{"compound": "the reaction MoO2I2* → MoO2I* + I* on Si-terminated Mo3Si(110)", "method": "rev-vdW-DF2", "remark": "it probably has a faster way to split", "Mo-I distance in the transition state (breaking bond) [Å]": 3.97, "magnitude of the transition state's imaginary frequency (rigid slab) [cm-1]": 40, "net Bader charge on the adsorbate in the transition state [e]": -2.30, "zero-point correction to the forward barrier [eV]": -0.03}
{"compound": "surface decomposition of MoOI3* to MoOI2* + I* on the Si termination of tetragonal-phase MoSi2(112)", "method": "rev-vdW-DF2", "remark": "the saddle has no imaginary mode on a rigid slab; the barrier may be too low, as DFT didn't follow the whole path", "Mo-I distance in the transition state (breaking bond) [Å]": 3.92, "net Bader charge on the adsorbate in the transition state [e]": -2.09, "zero-point correction to the forward barrier [eV]": 0.00}
{"compound": "surface reaction MoI4_ads + Si_ads → MoI3_ads + SiI_ads on Si-terminated Mo5Si3(110)", "method": "rev-vdW-DF2", "Mo-I distance in the transition state (breaking bond) [Å]": 3.89, "I-Si distance in the transition state (forming bond) [Å]": 2.73, "magnitude of the transition state's imaginary frequency (rigid slab) [cm-1]": 58, "net Bader charge on the adsorbate in the transition state [e]": -0.53, "zero-point correction to the forward barrier [eV]": -0.01}
{"compound": "transfer of one iodine atom from adsorbed MoNI2 to the Mo/N-terminated β-Mo2N(001) surface to leave adsorbed MoNI", "method": "rev-vdW-DF2", "remark": "the saddle has no imaginary mode on a rigid slab", "Mo-I distance in the transition state (breaking bond) [Å]": 3.30, "net Bader charge on the adsorbate in the transition state [e]": -1.23, "zero-point correction to the forward barrier [eV]": 0.00}